Calculated properties

Task: estimate the r2SCAN+U result for NbVF₆ (P1̄).
Answer: mean atomic volume 14 A^3/atom